Simulation summary

Within DFT-LDA, CuF4Sb [Cmmm] (pressure: 12 GPa) is found to have an atomic volume of 13 Å³/atom.
Within r2SCAN0, Hf2O8TiZr [C2/m] is found to have a calculated min. direct gap of 5.079 eV.